First-principles data

rutile TiO2 (space group P42/mnm) by G0W0@r²SCAN, before the exciton => calculated G₀W₀ quasiparticle gap (excitonic effects neglected) 3.43 eV